gaseous AsH(NEt2)2, name: bis(diethylamino)arsine; ωB97M-V//ωB97X-D3(BJ) (remark: the ion is at best metastable); weight of As-centered 4p orbitals in the relaxed anion's excess-electron orbital: 57 %; weight of N-centered 2p orbitals in the relaxed anion's excess-electron orbital: 30 %; weight of H-centered 1s orbitals in the relaxed anion's excess-electron orbital: 4 %; root-mean-square radius of the excess electron's orbital at the optimized anion geometry: 2.1 Å